First-principles data

- dissociation of adsorbed CHOH into adsorbed COH and adsorbed H on the Si-terminated (021) surface of C49-TiSi2 (indexed with a < c < b): RPBE//rev-vdW-DF2 (remark: not checked against measurements) reaction energy (each species adsorbed separately) -0.13 eV
- reaction Ni(CH3CH(CH2)NCHCHNCH(CH3)CH3)* → Ni* + CH3CH(CH2)NCHCHNCH(CH3)CH3* on Ni-terminated δ-Ni2Si(100) (axes b < a < c): rev-vdW-DF2 (remark: this method puts whole depositions too far uphill) reaction energy (each species adsorbed separately) 0.19 eV